Relaxed structures from a DFT study of these cases:
- an N vacancy with added H near the interface of Al2SiO5 on GaN(0001)
- an N vacancy near the interface of Al2SiO5 on GaN(0001)

They can include metastable forms and reference structures, such as a clean host or a free molecule. Learned potentials proposed many of the starting structures, and made any amorphous part.

A periodic cell (Al30Ga75H5N74O76Si15, charge -2), relaxed in r2SCAN:
275
Lattice="11.4785 0 0 -0.4415 11.47 0 0.5053 -0.5656 23.5528" pbc="T T T"
N 3.564 0.932 0.018
N 7.213 8.612 0.039
N 0.974 10.146 0.032
N 0.443 1.672 0.051
N 2.672 3.975 0.074
N 8.049 5.564 0.072
N 10.261 7.857 0.061
N 9.356 10.88 0.07
Ga 8.436 0.736 0.507
Ga 5.359 1.505 0.5
Ga 7.546 3.742 0.548
Ga 3.615 7.544 0.544
Ga 10.661 3.017 0.641
Ga 4.484 4.53 0.582
Ga 1.393 5.309 0.625
Ga 9.851 6.013 0.611
Ga 6.669 6.835 0.63
Ga 5.823 9.838 0.573
Ga 2.797 10.563 0.595
Ga 2.22 2.202 0.683
Ga 0.565 8.341 0.659
Ga 8.91 9.09 0.727
Ga -0.357 11.386 0.714
N 8.439 0.698 2.477
N 5.367 1.456 2.467
N 7.566 3.752 2.506
N 4.485 4.514 2.538
N 3.589 7.574 2.528
N 5.816 9.892 2.528
N 2.729 10.626 2.545
N 2.261 2.204 2.598
N 10.655 2.993 2.576
N 1.396 5.311 2.564
N 9.795 6.051 2.56
N 6.692 6.824 2.578
N 0.533 8.344 2.583
N 8.915 9.11 2.636
N -0.378 11.383 2.622
Ga 6.68 0.199 3.184
Ga 3.614 0.934 3.199
Ga 0.491 1.709 3.238
Ga 8.877 2.479 3.178
Ga 5.801 3.238 3.169
Ga 2.722 4.014 3.185
Ga 11.113 4.779 3.212
Ga 8.014 5.537 3.187
Ga 4.915 6.301 3.186
Ga 1.857 7.074 3.239
Ga 10.244 7.828 3.238
Ga 7.123 8.607 3.222
Ga 4.048 9.353 3.196
Ga 0.976 10.127 3.245
Ga 9.319 10.908 3.235
N 6.676 0.197 5.134
N 3.591 0.945 5.135
N 8.881 2.473 5.121
N 5.796 3.24 5.111
N 2.713 4.016 5.117
N 11.11 4.771 5.142
N 8.012 5.538 5.133
N 4.913 6.308 5.132
N 4.036 9.369 5.146
N 0.484 1.701 5.162
N 1.839 7.077 5.169
N 10.233 7.842 5.173
N 7.118 8.612 5.164
N 0.955 10.133 5.178
N 9.324 10.902 5.17
Ga 11.54 -0.081 5.839
Ga 8.437 0.702 5.811
Ga 5.339 1.47 5.811
Ga 2.263 2.235 5.774
Ga 10.646 2.989 5.783
Ga 7.555 3.748 5.775
Ga 4.475 4.519 5.783
Ga 1.401 5.283 5.799
Ga 9.786 6.045 5.781
Ga 6.673 6.815 5.784
Ga 3.608 7.587 5.82
Ga 0.526 8.353 5.84
Ga 8.888 9.112 5.812
Ga 5.787 9.886 5.823
Ga 2.719 10.644 5.856
N 5.308 1.481 7.737
N 2.207 2.267 7.676
N 10.638 2.991 7.718
N 7.562 3.749 7.711
N 4.473 4.518 7.71
N 1.392 5.291 7.722
N 9.796 6.045 7.709
N 6.673 6.818 7.723
N 11.528 -0.092 7.789
N 8.444 0.697 7.75
N 3.609 7.585 7.755
N 0.53 8.356 7.773
N 8.889 9.105 7.756
N 5.778 9.893 7.77
N 2.703 10.645 7.793
Ga 8.018 5.545 8.313
Ga 6.641 0.238 8.387
Ga 0.49 1.716 8.352
Ga 8.887 2.487 8.379
Ga 5.78 3.25 8.394
Ga 2.709 4 8.425
Ga 11.124 4.764 8.357
Ga 4.905 6.282 8.408
Ga 1.853 7.054 8.408
Ga 10.239 7.83 8.366
Ga 7.107 8.604 8.39
Ga 9.312 10.883 8.438
Ga 3.484 1.023 8.532
Ga 4.007 9.365 8.478
Ga 0.965 10.134 8.512
N 8.072 5.581 10.233
N 6.701 0.263 10.304
N 0.339 1.673 10.308
N 8.905 2.502 10.334
N 5.876 3.336 10.319
N 2.736 4.021 10.308
N 11.144 4.748 10.306
N 4.94 6.25 10.347
N 1.862 7.029 10.337
N 10.242 7.789 10.294
N 7.107 8.597 10.329
N 4.048 9.266 10.426
N 9.289 10.861 10.414
N 0.872 10.039 10.476
H 1.24 2.065 10.599
Ga 7.602 3.842 10.866
Ga 1.463 5.221 10.946
Ga 9.822 6.031 10.854
Ga 6.691 6.787 10.882
Ga 0.518 8.246 10.945
Ga 5.796 9.926 10.934
Ga 11.503 -0.128 11.041
Ga 8.437 0.719 10.986
Ga 3.22 1.204 10.953
Ga 10.63 3.026 10.989
Ga 4.435 4.461 10.989
Ga 8.882 9.023 11.007
Ga 5.489 1.575 11.124
Ga 3.629 7.469 11.11
Ga 2.762 10.401 11.419
H 9.034 8.676 12.494
O 2.318 2.056 12.575
O 6.066 10.446 12.63
O 7.752 3.885 12.717
O 9.851 5.726 12.723
O 6.868 6.416 12.672
O 0.938 8.152 12.774
O 11.196 0.331 12.9
O 8.525 1.12 12.868
O 11.122 3.139 12.873
O 4.19 4.119 12.88
O 1.2 5.429 12.865
O 3.599 6.936 12.874
O 5.755 1.944 12.998
O 3.385 9.758 13.119
Al 0.763 1.776 13.39
Al 3.978 2.169 13.448
Al 7.369 2.344 13.504
Al 11.169 4.813 13.484
Al 8.249 5.494 13.505
Al 2.16 6.637 13.769
Al 9.644 0.164 13.893
O 8.193 10.117 14.039
Si 6.497 10.104 14.105
Si 0.571 8.813 14.201
Al 6.33 7.025 14.259
O 3.646 0.704 14.374
Si 4.267 4.714 14.399
Si 2.949 10.608 14.388
O 1.329 10.213 14.498
O 8.12 7.041 14.63
O 5.984 8.656 14.586
O 10.517 8.844 14.55
O 5.54 5.571 14.832
O 8.764 4.531 14.901
Al 8.836 8.631 14.857
O 0.932 1.772 15.081
O 4.074 3.177 15.072
O 2.947 5.464 15.096
O 1.203 7.538 15.096
O 6.546 -0.307 15.229
O 7.458 2.324 15.199
O 11.21 5.254 15.277
O 9.939 0.662 15.512
O 3.581 10.252 15.926
Si 9.785 4.772 16.043
Al 0.117 6.778 16.419
O 8.591 9.187 16.446
Al 1.055 0.848 16.473
Si 6.761 2.417 16.592
Al 5.614 -0.38 16.663
Al 3.69 2.419 16.69
O 5.363 1.532 16.793
O 10.106 3.373 16.87
Al 2.765 5.05 16.933
O 0.768 10.626 16.925
Al 9.508 1.354 16.986
O 1.744 3.546 17.011
O 9.715 6.124 16.982
O 2.717 1.012 17.181
O 6.651 3.878 17.216
O 1.469 6.202 17.42
O 11.177 8.17 17.406
Al 2.656 10.682 17.412
O 7.811 1.577 17.592
Al 11.706 3.251 17.741
O 4.036 3.904 17.688
O 3.893 6.637 17.684
O 6.707 6.794 17.739
O 6.526 10.125 17.799
O 11.322 1.403 17.878
Si 8.139 9.691 17.854
Si 0.401 9.444 17.988
O 9.379 -0.304 18.239
Al 8.433 6.748 18.221
O 2.035 9.083 18.213
O 4.207 10.875 18.261
Al 2.413 7.344 18.438
Si 5.312 6.914 18.521
Al 5.574 4.093 18.565
O 8.441 8.441 18.858
Al 10.761 0.156 19.24
O 11.302 4.115 19.202
Al 5.426 10.081 19.236
O 11.244 10.193 19.237
O 8.804 5.323 19.28
O 4.951 8.318 19.283
Al 7.533 1.731 19.415
O 9.152 2.561 19.49
O 5.37 5.588 19.538
O 6.186 2.824 19.627
Si 9.738 4.109 19.685
O 7.086 0.085 19.99
O 2.05 6.974 20.041
O 10.671 0.91 20.896
O 5.334 10.028 21.094
O 1.738 -0.359 21.297
O 1.399 2.573 21.295
O 10.092 3.841 21.315
O 2.307 4.734 21.293
O 9.372 7.299 21.302
O 6.337 7.496 21.338
O 7.641 1.988 21.352
O 4.586 2.621 21.399
O 2.91 9.052 21.353
O 8.025 9.852 21.352
Al 9.418 2.155 21.533
Si 6.217 2.942 21.515
O 6.677 4.484 21.492
Al 5.647 5.878 21.501
O 0.271 6.04 21.465
Si 2.396 6.364 21.485
O 4.031 6.684 21.488
Al 4.588 8.439 21.527
O 0.213 8.658 21.45
Si 6.741 10.801 21.495
Al 0.441 4.244 21.556
Al 7.912 8.135 21.694
Al 0.813 0.998 21.754
Al 3.029 3.215 21.786
Si 1.503 9.601 21.813
Si 10.857 7.326 21.861
H 4.021 0.364 22.551
H 8.516 5.012 22.605
H 9.857 10.237 22.604
N 7.158 -0.333 23.257
N 9.443 1.94 23.424
N 6.286 2.702 23.41
N 2.293 6.535 23.358
N 11.672 4.181 23.499
N 5.45 5.727 23.518
N 4.608 8.744 23.487

A periodic cell (Al30Ga75H5N74O76Si15, charge +3, net moment 1 μB), relaxed in r2SCAN:
275
Lattice="11.4785 0 0 -0.4415 11.47 0 0.5053 -0.5656 23.5528" pbc="T T T"
N 3.585 0.918 0.038
N 0.986 10.128 0.038
N 0.464 1.656 0.057
N 2.695 3.953 0.082
N 8.068 5.545 0.087
N 10.269 7.837 0.052
N 7.231 8.608 0.07
N 9.374 10.864 0.092
Ga 8.451 0.702 0.535
Ga 5.381 1.493 0.497
Ga 7.562 3.735 0.58
Ga 4.507 4.509 0.573
Ga 1.406 5.28 0.617
Ga 9.873 5.997 0.604
Ga 6.695 6.822 0.64
Ga 3.636 7.527 0.552
Ga 0.571 8.322 0.647
Ga 5.841 9.832 0.582
Ga 2.805 10.551 0.601
Ga 2.241 2.185 0.69
Ga 10.695 2.996 0.669
Ga 8.939 9.071 0.736
Ga -0.335 11.373 0.72
N 8.467 0.676 2.512
N 5.396 1.44 2.49
N 7.594 3.734 2.543
N 3.618 7.552 2.55
N 2.292 2.184 2.625
N 10.691 2.97 2.615
N 4.512 4.489 2.555
N 1.425 5.284 2.58
N 9.825 6.029 2.573
N 6.723 6.803 2.6
N 0.559 8.322 2.59
N 5.845 9.876 2.551
N 2.755 10.61 2.572
N -0.348 11.37 2.645
N 8.947 9.09 2.657
Ga 6.71 0.181 3.184
Ga 3.645 0.918 3.198
Ga 8.909 2.459 3.186
Ga 5.829 3.221 3.172
Ga 2.751 3.992 3.189
Ga 11.143 4.762 3.216
Ga 8.049 5.521 3.19
Ga 4.948 6.276 3.177
Ga 1.881 7.051 3.228
Ga 10.274 7.803 3.233
Ga 7.156 8.586 3.215
Ga 4.079 9.331 3.182
Ga 0.999 10.103 3.233
Ga 9.35 10.887 3.235
Ga 0.529 1.69 3.254
N 5.835 3.219 5.146
N 6.719 0.175 5.162
N 3.636 0.924 5.186
N 0.539 1.685 5.214
N 8.922 2.455 5.157
N 2.75 3.982 5.169
N 11.148 4.754 5.174
N 8.051 5.516 5.161
N 4.953 6.276 5.151
N 1.874 7.053 5.188
N 10.27 7.819 5.193
N 7.157 8.586 5.182
N 4.078 9.341 5.165
N 0.988 10.111 5.198
N 9.363 10.883 5.192
Ga 11.57 -0.101 5.827
Ga 8.483 0.681 5.805
Ga 5.401 1.45 5.785
Ga 2.307 2.207 5.795
Ga 10.688 2.973 5.782
Ga 7.598 3.732 5.774
Ga 4.518 4.498 5.779
Ga 1.435 5.264 5.79
Ga 9.82 6.027 5.781
Ga 6.715 6.79 5.774
Ga 3.649 7.553 5.791
Ga 0.558 8.328 5.819
Ga 8.928 9.09 5.797
Ga 5.836 9.86 5.799
Ga 2.755 10.601 5.802
N 10.701 2.973 7.748
N 7.596 3.726 7.748
N 9.836 6.028 7.741
N 6.715 6.788 7.745
N 11.56 -0.108 7.816
N 8.49 0.679 7.777
N 5.385 1.455 7.781
N 2.3 2.198 7.812
N 4.521 4.492 7.759
N 1.447 5.264 7.757
N 3.659 7.551 7.757
N 0.576 8.345 7.791
N 8.934 9.086 7.769
N 5.836 9.867 7.783
N 2.749 10.601 7.812
Ga 3.631 0.915 8.303
Ga 8.06 5.523 8.327
Ga 6.721 0.191 8.376
Ga 0.507 1.685 8.381
Ga 8.939 2.473 8.362
Ga 5.838 3.239 8.399
Ga 2.766 4.004 8.383
Ga 11.161 4.754 8.352
Ga 4.96 6.269 8.403
Ga 1.901 7.048 8.378
Ga 10.278 7.816 8.354
Ga 7.167 8.565 8.363
Ga 4.082 9.31 8.41
Ga 0.979 10.122 8.448
Ga 9.341 10.856 8.437
N 8.962 2.493 10.321
N 11.192 4.751 10.328
N 8.088 5.534 10.27
N 1.924 7.048 10.325
N 10.319 7.816 10.304
N 7.156 8.557 10.335
N 6.698 0.228 10.351
O 3.578 0.882 10.387
N 0.49 1.674 10.371
N 5.836 3.24 10.404
N 2.773 3.984 10.38
N 4.959 6.238 10.385
N 4.096 9.301 10.394
N 9.292 10.85 10.447
N 0.977 10.164 10.509
Ga 9.853 6.042 10.849
Ga 2.224 2.24 10.883
Ga 7.641 3.772 10.919
Ga 6.735 6.758 10.914
Ga 0.587 8.29 10.937
Ga 5.889 9.87 10.854
Ga 8.455 0.763 10.993
Ga 10.69 3.014 10.963
Ga 1.458 5.3 10.95
Ga 8.931 8.999 11.025
Ga 11.47 -0.079 11.056
Ga 5.431 1.482 11.097
Ga 4.519 4.495 11.068
Ga 3.663 7.493 11.114
Ga 2.774 10.484 11.092
H 8.981 8.55 12.497
O 2.113 2.145 12.745
O 7.869 3.885 12.736
O 9.899 5.795 12.732
O 6.874 6.416 12.718
O 1 8.168 12.748
O 5.772 10.28 12.711
O 8.45 1.204 12.841
H 4.664 10.289 12.829
O 11.086 0.345 12.933
O 11.014 3.175 12.93
O 1.278 5.429 12.868
O 3.621 7.086 12.906
O 3.398 10.306 12.897
O 4.221 4.059 12.986
Al 0.525 1.782 13.528
Al 11.212 4.874 13.469
Al 8.294 5.518 13.476
Al 3.631 2.386 13.668
Al 2.189 6.689 13.798
Al 9.507 0.207 13.855
O 8.11 10.148 13.893
Al 8.227 2.636 13.995
Si 0.558 8.847 14.152
Si 6.473 10.092 14.195
Al 6.391 7.005 14.343
O 1.345 10.251 14.339
O 3.6 0.87 14.44
O 10.495 8.99 14.403
Si 2.882 10.784 14.393
Si 4.288 4.761 14.521
O 8.197 7.002 14.658
O 6.046 8.634 14.68
O 8.833 4.33 14.84
Al 8.853 8.652 14.791
O 6.798 2.501 14.931
O 5.586 5.573 14.889
O 2.974 5.572 15.118
O 1.153 7.586 15.074
O 6.461 -0.257 15.199
O 9.376 1.344 15.211
O 0.746 1.637 15.188
O 3.942 3.275 15.216
O 11.21 5.284 15.242
O 3.527 10.305 15.844
Si 9.818 4.773 16.028
O 8.592 9.473 16.261
Al 0.118 6.795 16.436
Si 6.556 2.491 16.496
Al 1.073 0.83 16.619
Al 5.618 -0.292 16.715
O 5.215 1.57 16.838
O 10.171 3.409 16.845
O 0.765 10.576 16.833
Al 3.562 2.487 16.892
O 9.67 6.129 16.907
Al 9.433 1.559 17.012
O 1.806 3.526 16.993
Al 2.805 5.118 17.021
O 6.562 3.938 17.165
O 2.689 0.987 17.299
O 11.112 8.196 17.343
O 7.67 1.625 17.4
O 1.452 6.219 17.44
Al 2.649 10.637 17.421
O 3.874 6.646 17.708
O 6.706 6.815 17.692
Si 8.133 9.787 17.738
O 6.513 10.185 17.736
O 11.314 1.423 17.843
Al 0.278 3.261 17.754
O 4.005 3.96 17.827
Si 0.35 9.451 17.958
O 9.346 -0.174 18.117
Al 8.42 6.75 18.22
O 1.981 9.078 18.218
O 4.198 10.835 18.231
Si 5.329 6.938 18.516
Al 2.404 7.36 18.504
Al 5.601 4.135 18.609
O 8.482 8.502 18.657
Al 10.688 0.209 19.233
O 9.166 2.536 19.174
O 11.318 4.114 19.186
O 8.822 5.3 19.224
O 4.974 8.345 19.246
Al 5.445 10.093 19.235
O 11.173 10.247 19.159
Al 7.537 1.736 19.337
O 5.422 5.638 19.546
O 6.215 2.838 19.609
Si 9.731 4.052 19.619
O 7.09 0.089 19.95
O 2.04 6.953 20.088
O 10.646 0.921 20.898
O 5.341 10.045 21.091
O 10.059 3.731 21.238
O 1.709 -0.394 21.279
O 7.713 2.014 21.277
O 1.414 2.555 21.281
O 2.314 4.724 21.312
O 9.356 7.333 21.27
O 8.036 9.862 21.323
O 4.623 2.64 21.394
O 11.655 5.976 21.437
O 6.345 7.529 21.355
O 0.229 8.622 21.437
O 2.927 9.047 21.361
Si 6.256 2.951 21.501
Al 0.433 4.216 21.536
O 6.711 4.494 21.486
Al 5.688 5.894 21.519
Si 2.454 6.344 21.514
O 4.068 6.687 21.496
Si 6.755 10.81 21.48
Al 4.606 8.457 21.565
Al 0.825 0.982 21.75
Al 9.436 2.101 21.657
Al 7.918 8.156 21.735
Al 3.048 3.2 21.783
Si 10.843 7.299 21.837
Si 1.506 9.577 21.811
H 4.041 0.346 22.57
H 8.52 4.984 22.619
H 9.879 10.221 22.626
N 7.181 -0.34 23.257
N 6.326 2.684 23.402
N 2.309 6.513 23.367
N 9.457 1.916 23.502
N 11.677 4.15 23.496
N 5.476 5.715 23.535
N 4.623 8.736 23.516

A periodic cell (Al30Ga75H5N74O76Si15, charge +4), relaxed in r2SCAN:
275
Lattice="11.4785 0 0 -0.4415 11.47 0 0.5053 -0.5656 23.5528" pbc="T T T"
N 3.587 0.919 0.041
N 10.27 7.838 0.047
N 0.988 10.129 0.037
N 0.467 1.66 0.058
N 2.695 3.954 0.078
N 8.068 5.544 0.087
N 7.234 8.609 0.07
N 9.376 10.864 0.092
Ga 8.452 0.699 0.536
Ga 5.383 1.493 0.496
Ga 3.634 7.527 0.544
Ga 7.562 3.737 0.581
Ga 4.507 4.511 0.567
Ga 1.403 5.281 0.606
Ga 9.875 5.996 0.593
Ga 6.697 6.822 0.635
Ga 0.572 8.322 0.64
Ga 5.842 9.832 0.578
Ga 2.805 10.553 0.597
Ga 2.243 2.187 0.687
Ga 10.698 3 0.664
Ga 8.943 9.07 0.731
Ga -0.334 11.374 0.714
N 8.469 0.672 2.516
N 5.398 1.437 2.498
N 7.594 3.731 2.546
N 3.617 7.546 2.545
N 2.295 2.181 2.629
N 10.692 2.969 2.613
N 4.513 4.486 2.555
N 1.424 5.282 2.574
N 9.827 6.025 2.568
N 6.724 6.799 2.597
N 0.56 8.318 2.586
N 5.847 9.872 2.552
N 2.756 10.609 2.576
N -0.346 11.368 2.641
N 8.95 9.085 2.653
Ga 6.713 0.175 3.178
Ga 3.646 0.915 3.193
Ga 0.527 1.686 3.243
Ga 8.912 2.457 3.177
Ga 5.83 3.22 3.166
Ga 2.75 3.993 3.176
Ga 11.144 4.76 3.21
Ga 8.052 5.519 3.183
Ga 4.949 6.275 3.167
Ga 1.881 7.047 3.22
Ga 10.276 7.798 3.225
Ga 7.161 8.58 3.204
Ga 4.08 9.323 3.168
Ga 0.997 10.098 3.222
Ga 9.355 10.88 3.226
N 4.955 6.27 5.147
N 6.724 0.166 5.17
N 3.639 0.918 5.21
N 0.535 1.678 5.21
N 8.926 2.45 5.152
N 5.837 3.215 5.155
N 2.748 3.982 5.163
N 11.149 4.747 5.172
N 8.055 5.511 5.158
N 1.874 7.046 5.186
N 10.272 7.811 5.19
N 7.164 8.574 5.174
N 4.08 9.327 5.156
N 0.986 10.102 5.192
N 9.37 10.872 5.186
Ga 11.573 -0.11 5.82
Ga 8.5 0.674 5.785
Ga 5.416 1.445 5.763
Ga 2.294 2.214 5.769
Ga 10.688 2.97 5.778
Ga 7.608 3.73 5.761
Ga 4.513 4.498 5.764
Ga 1.432 5.261 5.786
Ga 9.822 6.022 5.776
Ga 6.717 6.781 5.766
Ga 3.649 7.541 5.785
Ga 0.557 8.319 5.812
Ga 8.931 9.081 5.79
Ga 5.839 9.838 5.776
Ga 2.753 10.576 5.774
N 7.605 3.719 7.745
N 9.838 6.019 7.74
N 6.714 6.771 7.742
N 11.567 -0.118 7.814
N 8.514 0.668 7.759
N 5.402 1.444 7.836
N 2.288 2.2 7.811
N 10.699 2.964 7.75
N 4.51 4.489 7.752
N 1.445 5.254 7.758
N 3.658 7.538 7.756
N 0.578 8.337 7.79
N 8.935 9.077 7.766
N 5.838 9.834 7.759
N 2.751 10.579 7.81
Ga 3.611 0.904 8.146
Ga 6.769 0.131 8.312
Ga 8.066 5.518 8.324
Ga 10.28 7.807 8.35
Ga 0.496 1.673 8.384
Ga 8.94 2.46 8.361
Ga 5.847 3.274 8.357
Ga 2.761 4.002 8.389
Ga 11.159 4.745 8.353
Ga 4.959 6.261 8.402
Ga 1.898 7.038 8.375
Ga 7.174 8.543 8.36
Ga 4.091 9.292 8.406
Ga 0.976 10.11 8.449
Ga 9.353 10.841 8.437
N 6.752 0.16 10.3
N 8.949 2.475 10.324
N 11.183 4.739 10.334
N 8.082 5.515 10.267
N 1.919 7.035 10.323
N 10.319 7.806 10.299
N 7.161 8.533 10.331
N 0.481 1.661 10.376
N 5.819 3.235 10.425
N 2.765 3.971 10.388
N 4.959 6.206 10.387
N 4.104 9.278 10.389
N 0.982 10.161 10.517
N 9.297 10.837 10.45
O 3.631 0.884 10.587
Ga 5.448 1.427 10.611
Ga 2.197 2.243 10.909
Ga 7.648 3.763 10.933
Ga 9.845 6.037 10.85
Ga 6.733 6.74 10.917
Ga 0.584 8.277 10.939
Ga 5.895 9.828 10.89
Ga 8.474 0.746 11.017
Ga 10.676 3.008 10.97
Ga 1.444 5.294 10.961
Ga 8.932 8.984 11.029
Ga 11.468 -0.09 11.076
Ga 4.488 4.485 11.108
Ga 3.66 7.463 11.109
Ga 2.778 10.435 11.101
H 8.99 8.544 12.499
O 7.861 3.897 12.742
O 9.882 5.818 12.732
O 6.86 6.414 12.72
O 1.007 8.169 12.746
O 5.769 10.328 12.686
O 1.984 2.214 12.755
H 4.495 10.167 12.833
O 8.436 1.202 12.858
O 1.255 5.418 12.876
O 3.618 7.011 12.887
O 3.401 10.086 12.921
O 11.049 0.339 12.954
O 10.924 3.184 12.956
O 4.171 3.981 13.028
Al 11.179 4.888 13.478
Al 8.282 5.535 13.488
Al 0.427 1.794 13.556
Al 3.383 2.441 13.795
Al 2.182 6.68 13.802
Al 9.472 0.188 13.883
O 8.095 10.127 13.896
Al 8.244 2.657 13.995
O 3.753 0.827 14.113
Si 0.566 8.867 14.145
Si 6.443 10.095 14.161
Al 6.367 7.009 14.344
O 1.345 10.293 14.293
O 10.501 8.996 14.397
Si 2.896 10.784 14.354
Si 4.276 4.74 14.545
O 5.983 8.638 14.636
O 8.172 7.021 14.665
O 8.848 4.35 14.842
Al 8.857 8.66 14.804
O 6.827 2.509 14.944
O 5.584 5.547 14.876
O 2.97 5.571 15.129
O 1.175 7.616 15.073
O 6.479 -0.263 15.2
O 9.442 1.348 15.227
O 0.92 1.679 15.165
O 11.212 5.315 15.245
O 3.877 3.27 15.287
O 3.51 10.397 15.826
Si 9.823 4.8 16.039
O 8.614 9.496 16.268
Al 0.13 6.823 16.434
Si 6.567 2.509 16.504
Al 1.087 0.867 16.633
Al 5.652 -0.263 16.722
O 5.218 1.595 16.842
O 0.772 10.608 16.811
O 10.191 3.438 16.854
O 9.67 6.156 16.913
Al 9.44 1.578 17.042
Al 3.57 2.52 16.992
O 1.818 3.548 17.067
Al 2.814 5.144 17.056
O 6.578 3.957 17.168
O 2.7 1.011 17.323
O 11.116 8.229 17.322
O 7.67 1.624 17.4
O 1.456 6.248 17.445
Al 2.66 10.666 17.422
O 3.879 6.667 17.713
O 6.707 6.839 17.681
Si 8.145 9.803 17.744
O 6.527 10.2 17.74
O 11.321 1.448 17.841
Al 0.277 3.291 17.797
O 4.028 3.999 17.871
Si 0.358 9.481 17.937
O 9.353 -0.155 18.13
Al 8.418 6.768 18.223
O 1.99 9.106 18.2
O 4.214 10.849 18.219
Si 5.337 6.961 18.517
Al 2.412 7.392 18.509
Al 5.638 4.165 18.625
O 8.489 8.517 18.661
O 11.193 10.27 19.147
Al 10.695 0.22 19.244
O 9.169 2.545 19.154
O 11.312 4.132 19.232
O 8.807 5.306 19.22
O 4.975 8.365 19.247
Al 5.453 10.108 19.238
Al 7.542 1.738 19.343
O 6.224 2.845 19.608
Si 9.712 4.063 19.634
O 5.448 5.667 19.551
O 7.091 0.094 19.952
O 2.041 6.968 20.086
O 10.647 0.932 20.903
O 5.341 10.056 21.096
O 10.034 3.737 21.249
O 1.709 -0.388 21.28
O 7.717 2.017 21.277
O 1.416 2.558 21.271
O 2.317 4.729 21.3
O 9.356 7.336 21.266
O 8.04 9.87 21.327
O 4.626 2.64 21.391
O 11.659 5.983 21.433
O 6.345 7.541 21.359
O 0.228 8.63 21.434
O 2.93 9.057 21.36
Si 6.257 2.954 21.502
Al 0.429 4.221 21.51
O 6.709 4.497 21.487
Al 5.691 5.904 21.52
Si 2.454 6.348 21.509
O 4.069 6.693 21.495
Si 6.756 10.814 21.485
Al 4.607 8.465 21.564
Al 9.435 2.102 21.673
Al 7.921 8.163 21.734
Al 0.83 0.989 21.751
Al 3.05 3.204 21.777
Si 10.844 7.304 21.832
Si 1.506 9.582 21.809
H 4.044 0.348 22.572
H 8.518 4.98 22.619
H 9.879 10.223 22.625
N 7.183 -0.338 23.262
N 6.327 2.685 23.403
N 2.31 6.513 23.362
N 9.456 1.915 23.514
N 11.676 4.15 23.483
N 5.477 5.717 23.534
N 4.623 8.738 23.518
